Within HSE, NaLiCuF4 (Imma) is found to have a theoretical band gap of 4.18 eV.
KAu(SO4)2 (C2/c, monoclinic) was studied in HSE, where its theoretical band gap equals 3.15 eV.
Within HSE, Cs2Pu3O8(TeO3)2 (P-1) is found to have a theoretical band gap of 2.80 eV.
Within r²SCAN+U, KNiAsF6 (P3) is found to have a theoretical band gap of 4.37 eV.